Simulation summary

Formula	Case	Theory	Solute-to-nearest-W distance for the O solute [Å]	QTAIM charge of the O solute [e]	Volume of the Voronoi polyhedron around the O solute [Å³]
O impurity at the bcc-W Σ13(510)[001] STGB	energetically preferred site, 0.77 nm² of boundary area per solute atom	r²SCAN	1.99	-1.27	13.2